First-principles data

## CsNpV2O8 in C2/m
r²SCAN results
magnetisation: 0.097 T

## VNi6Ir2 in C2/m
r²SCAN results
magnetisation: 0.41 T
spin polarisation at Fermi level: -39 %